DFT results

compound & space group & functional & result \\
\hline
Ga2NAs & R3m & r²SCAN & mean density of states in a window of roughly ±0.2 eV centred on EF 0.122 states/eV per atom \\
GaAlNAs & Pmm2 & LDA & mean density of states in a window of roughly ±0.2 eV centred on EF 0.167 states/eV per atom; ⟨vF⟩ 4.672 10⁵ m/s \\